## gas-phase dissociative electron attachment e⁻ + CH3C≡CH → CH2C≡CH⁻ + H, parent molecule: propyne
ωB97M-V//ωB97X-D3(BJ) results
remark: not checked against measurements
thermochemical threshold energy at 0 K: 2.93 eV

## electron-induced cleavage of a free CF3CH2OH molecule into neutral CF3CH2, the OH⁺ fragment ion and 2 outgoing electrons, parent molecule: 2,2,2-trifluoroethanol
ωB97M-V//ωB97X-D3(BJ) results
thermochemical threshold energy at 0 K: 17.01 eV

## electron-induced cleavage of a free ZrCl4(OH2) molecule into neutral ZrCl4, the H2O⁺ fragment ion and 2 outgoing electrons
r2SCAN-D4//ωB97X-D3(BJ) results
remark: not checked against measurements
thermochemical threshold energy at 0 K: 12.96 eV

## the gas-phase dissociative ionization e⁻ + ZnCl2(NH3) → ZnCl(NH3) + Cl⁺ + 2 e⁻
ωB97M-V//ωB97X-D3(BJ) results
remark: not checked against measurements
thermochemical threshold energy at 0 K: 17.65 eV

## the gas-phase dissociative ionization e⁻ + GaMe2(StBu) → GaMe(StBu)⁺ + CH3 + 2 e⁻
B2GP-PLYP-D3(BJ)//ωB97X-D3(BJ) results
remark: not checked against measurements
thermochemical threshold energy at 0 K: 9.13 eV

## dissociative electron capture by gaseous MoCl3I to give MoCl2I + Cl⁻
CCSD(T)//ωB97X-D3(BJ) results
remark: not checked against measurements; some of this molecule's thresholds have a large triples correction
thermochemical threshold energy at 0 K: -0.12 eV

## gas-phase dissociative ionization e⁻ + GaMe3(CO) → GaMe3 + CO⁺ + 2 e⁻
CCSD(T)//ωB97X-D3(BJ) results
remark: not checked against measurements
thermochemical threshold energy at 0 K: 14.16 eV

## the gas-phase dissociative ionization e⁻ + CO(OH)2 → HOCO + OH⁺ + 2 e⁻, parent molecule: carbonic acid
CCSD(T)//ωB97X-D3(BJ) results
thermochemical threshold energy at 0 K: 17.70 eV

## gas-phase dissociative electron attachment e⁻ + WCl5(PMe3) → WCl4(PMe3) + Cl⁻
ωB97M-V//ωB97X-D3(BJ) results
remark: not checked against measurements
thermochemical threshold energy at 0 K: -1.04 eV

## the gas-phase dissociative ionization e⁻ + TaCl4(SMe) → TaCl3(SMe)⁺ + Cl + 2 e⁻
B2GP-PLYP-D3(BJ)//ωB97X-D3(BJ) results
remark: not checked against measurements
thermochemical threshold energy at 0 K: 10.53 eV

## gas-phase dissociative ionization e⁻ + InCl3(OMe2) → InCl2(OMe2) + Cl⁺ + 2 e⁻
PBE0-D3(BJ)//ωB97X-D3(BJ) results
remark: not checked against measurements
thermochemical threshold energy at 0 K: 16.86 eV

## gas-phase dissociative electron attachment e⁻ + Ga(vinyl)2 → Ga(vinyl)⁻ + C2H3
r2SCAN-D4//ωB97X-D3(BJ) results
remark: not checked against measurements
thermochemical threshold energy at 0 K: 1.47 eV

## dissociative (e,2e) reaction of gas-phase RhI(CO)3 leading to neutral Rh(CO)3 and the I⁺ ion
CCSD(T)//ωB97X-D3(BJ) results
remark: not checked against measurements; includes a large, rough spin-orbit shift
thermochemical threshold energy at 0 K: 13.01 eV

## gas-phase dissociative electron attachment e⁻ + Si(OMe)3(OPh) → Si(OMe)3 + OPh⁻
B2GP-PLYP-D3(BJ)//ωB97X-D3(BJ) results
remark: not checked against measurements
thermochemical threshold energy at 0 K: 2.35 eV

## dissociative (e,2e) reaction of gas-phase PdOCl leading to neutral PdO and the Cl⁺ ion
B2GP-PLYP-D3(BJ)//ωB97X-D3(BJ) results
remark: not checked against measurements
thermochemical threshold energy at 0 K: 15.97 eV

## dissociative electron capture by gaseous TeO2(OH)2 to give TeO(OH)2 + O⁻
B2GP-PLYP-D3(BJ)//ωB97X-D3(BJ) results
remark: not checked against measurements
thermochemical threshold energy at 0 K: 0.68 eV

## gas-phase ion-pair formation e⁻ + SbH2Et → SbH2⁻ + C2H5⁺ + e⁻
PBE0-D3(BJ)//ωB97X-D3(BJ) results
remark: not checked against measurements
thermochemical threshold energy at 0 K: 9.07 eV

## the gas-phase dissociative electron attachment e⁻ + WOCl4(NHMe2) → WOCl4⁻ + HNMe2
ωB97M-V//ωB97X-D3(BJ) results
remark: not checked against measurements
thermochemical threshold energy at 0 K: -2.76 eV

## gas-phase electron-impact dissociative ionization e + SiHFBrI → SiHBrI⁺ + F + 2e
PBE0-D3(BJ)//ωB97X-D3(BJ) results
remark: not checked against measurements
thermochemical threshold energy at 0 K: 13.71 eV

## gas-phase ion-pair formation e⁻ + BMe(OMe) → B(OMe)⁺ + CH3⁻ + e⁻
ωB97M-V//ωB97X-D3(BJ) results
remark: not checked against measurements
thermochemical threshold energy at 0 K: 11.28 eV

## dissociative (e,2e) reaction of gas-phase MnCl(CO) leading to neutral Mn(CO) and the Cl⁺ ion
r2SCAN-D4//ωB97X-D3(BJ) results
remark: not checked against measurements; a ligand is only loosely held, with no true bond
thermochemical threshold energy at 0 K: 18.07 eV

## gas-phase electron-impact dissociative ionization e + RuCl2Br → RuCl2⁺ + Br + 2e
PBE0-D3(BJ)//ωB97X-D3(BJ) results
remark: not checked against measurements
thermochemical threshold energy at 0 K: 11.64 eV

## gas-phase EI fragmentation pathway Ru(C4H6)(CO)3 + e⁻ → [Ru(C4H6)(CO)2]⁺ + CO + 2e⁻, ligand: butadiene
r2SCAN-D4//ωB97X-D3(BJ) results
remark: not checked against measurements
thermochemical threshold energy at 0 K: 9.18 eV

## the gas-phase dissociative electron attachment e⁻ + Si(OH)(OMe)2 → Si(OMe)2 + OH⁻
CCSD(T)//ωB97X-D3(BJ) results
remark: not checked against measurements
thermochemical threshold energy at 0 K: 1.58 eV

## gas-phase ion-pair formation e⁻ + n-C3F7I → CF3CF2CFI⁺ + F⁻ + e⁻, parent molecule: heptafluoro-1-iodopropane
PBE0-D3(BJ)//ωB97X-D3(BJ) results
remark: not checked against measurements
thermochemical threshold energy at 0 K: 9.99 eV

## gas-phase electron-impact dissociative ionization e + GeH(OH)3 → Ge(OH)3⁺ + H + 2e
r2SCAN-D4//ωB97X-D3(BJ) results
remark: not checked against measurements
thermochemical threshold energy at 0 K: 11.13 eV

## the gas-phase dissociative electron attachment e⁻ + PMe2(iPr) → PMe2 + iPr⁻
CCSD(T)//ωB97X-D3(BJ) results
remark: not checked against measurements
thermochemical threshold energy at 0 K: 3.18 eV

## gas-phase dissociative ionization e⁻ + GeMeCl2 → GeMeCl⁺ + Cl + 2 e⁻
PBE0-D3(BJ)//ωB97X-D3(BJ) results
remark: not checked against measurements
thermochemical threshold energy at 0 K: 11.40 eV

## the gas-phase dissociative ionization e⁻ + SiH3(NCO) → SiH2(NCO) + H⁺ + 2 e⁻
PBE0-D3(BJ)//ωB97X-D3(BJ) results
remark: not checked against measurements
thermochemical threshold energy at 0 K: 17.33 eV

## gas-phase ion-pair formation e⁻ + MoCp(allyl)(CO)2 → MoCp(CO)2⁺ + allyl⁻ + e⁻
B2GP-PLYP-D3(BJ)//ωB97X-D3(BJ) results
remark: not checked against measurements; a ground state's spin is unsure
thermochemical threshold energy at 0 K: 10.26 eV

## gas-phase EI fragmentation pathway C2F3Cl + e⁻ → [CFCl]⁺ + CF2 + 2e⁻, parent molecule: chlorotrifluoroethylene
CCSD(T)//ωB97X-D3(BJ) results
thermochemical threshold energy at 0 K: 13.60 eV

## gas-phase electron-impact dissociative ionization e + PbOF → PbF⁺ + O + 2e
B2GP-PLYP-D3(BJ)//ωB97X-D3(BJ) results
remark: not checked against measurements
thermochemical threshold energy at 0 K: 10.14 eV